First-principles data

| formula | symmetry | case | functional | remark | result | expt. |
|---|---|---|---|---|---|---|
| Zn5CdS6 | P31m | - | PET-OMat-S (machine-learned potential) | - | volume 21.1 Å3/atom | - |
| LaCu<sub>2</sub>Pt<sub>3</sub> intermetallic | No. 65 | - | WC | doubtful: it includes the strain energy of another functional's geometry | energy of mixing ΔE<sub>mix</sub> (reference states: LaCu<sub>5</sub> and LaPt<sub>5</sub>, both in space group P6/mmm) -125.9 meV/atom | - |
| smithsonite (zinc carbonate) | - | - | DFT (PBE) | - | crystallographic density D<sub>x</sub> 4.244 g/cm³; mean nearest-neighbour distance 1.468 Å; lattice constant a 4.720 Å; unit cell dimension c 15.26 Å; average bond length from Zn to its 6 closest atoms 2.145 Å | density = 4.35 g/cm³ (smithsonite, approximate value, gem material), a = 4.652, c = 15.025 Å (calcite type) |
| W<sub>4</sub>SeS<sub>7</sub> | No. 160 | two-dimensional (2D) nanosheet, 1 layer | PBE+D3(BJ) | - | calculated VBM–CBM gap 1.86 eV | - |
| tungsten molybdenum oxide (WMo<sub>3</sub>O<sub>12</sub>) | No. 6 | substitutional P impurity at the O site (site 4 of 12), 2.08% P | HSE06@PBE | doubtful | calculated max. energy gap near E<sub>F</sub> 1.233 eV | - |
| AuCu3-type YSn3 | Pm-3m | - | DFT (r2SCAN) | - | mean density of states in a window of roughly ±0.4 eV centred on E<sub>F</sub> 0.446 states/eV per atom | - |
| NaCuO<sub>2</sub> (sodium cuprate(III)) | No. 12 | (010) facet, 4.2 Å film | DFT (r2SCAN) | - | surface formation energy 2.46 J m-2 | - |
| Ni<sub>2</sub>CuAl<sub>3</sub> intermetallic | No. 65 | neutral Cu antisite on the Ni site, 24-atom cell | DFT (PBE) | - | mean density of states in a window of roughly ±0.4 eV centred on E<sub>F</sub> 0.269 states/eV per atom | - |